- Cd$_3$In$_2$SnO$_8$ (Cm): HSEsol computed band gap E$_g$ 1.4 eV
- Sn$_2$TiMo$_2$S$_{10}$ (P$\bar{3}$m1): DFT-r2SCAN (remark: doubtful: it includes the strain energy of another functional's geometry) formation energy from the elements -0.7 eV per atom